Within DFT (r2SCAN), a Cl interstitial defect (Cl(i)) in hexagonal tungsten carbide (WC) (P-6m2, #187) (minimum-energy configuration, Cl_C plus kicked-out C, Cl coordination 6 W + 9 C, off-lattice host C) is found to have a Cl LVM energy (lowest of 3 modes, fixed host) of 50 meV, a second-lowest of the three local vibrational mode energies of Cl (host atoms fixed) of 52 meV and an energy of the highest of the three local vibrational modes of Cl in a frozen host lattice of 53 meV.